Compound & Symmetry & Method & Result \\
\hline
B$_{2}$H$_{8}$NaRb & P3m1 & r²SCAN shifted to the HSE06 gap & refractive index at 589 nm (across c) 1.52; refractive index at 589 nm (along c) 1.51 \\
SrPbHf2O6 & Imm2 & r²SCAN shifted to the HSE06 gap+SOC & refractive index at 589 nm (along a) 2.25; refractive index at 589 nm (along b) 2.26; refractive index at 589 nm (along c) 2.26 \\
Ga$_{3}$NO$_{3}$ & P1 & r²SCAN shifted to the HSE06 gap & refractive index at 589 nm (at 20° from a) 1.91; refractive index at 589 nm (at 38° from b) 1.91; refractive index at 589 nm (at 16° from c) 1.92 \\
CdKPbRb & Ama2 & r²SCAN shifted to the HSE06 gap+SOC & refractive index at 589 nm (along a) 3.39; refractive index at 589 nm (along b) 3.62; refractive index at 589 nm (along c) 2.23 \\
ZnCoSi2O6 & Pbca & r²SCAN+U shifted to the HSE06 gap & refractive index at 589 nm (along a) 1.76; refractive index at 589 nm (along b) 1.76; refractive index at 589 nm (along c) 1.75 \\
BiGa$_{2}$IrO$_{8}$ & Cmmm & r²SCAN shifted to the HSE06 gap & refractive index at 589 nm (along a) 3.34; refractive index at 589 nm (along b) 2.76; refractive index at 589 nm (along c) 2.99 \\
Ba$_{2}$Se$_{2}$SiTe$_{2}$ & P2$_{1}$/m & r²SCAN+rVV10 shifted to the HSE06 gap & refractive index at 589 nm (along b) 2.57; refractive index at 589 nm (nearly perpendicular to the bc plane) 2.60; refractive index at 589 nm (at 3° from c) 2.76 \\
BiF$_{4}$Li & I4$_{1}$/a & r²SCAN shifted to the HSE06 gap & refractive index at 589 nm (across c) 1.70; refractive index at 589 nm (along c) 1.72 \\